* V_O + N near the interface of a-Al₂O₃ on a-InGaZn₄O₇, 0.2 Å from interface 2 on the amorphous InGaZn₄O₇ side: HSE (remark: one site in one model; a metastable level; the glass itself may hold the carrier; this method missed its lab check) 0/-1 trap level above the valence band edge of amorphous InGaZn₄O₇ 1.69 eV